Simulation summary

Formula, Case, Functional, Remark, Activation energy of the forward reaction [eV]
an O vacancy near the interface of SiO2 on the polar faces of 4H-SiC, "3.5 Å into the amorphous SiO2 from interface 1, the Si face, (0001), of 4H-SiC against SiO2, total charge +1, reaction: Si-H-Si → Si-Si + H on a nearby anion", HSE06 hybrid DFT, one path at one site in one model; not checked against measurements, 2.55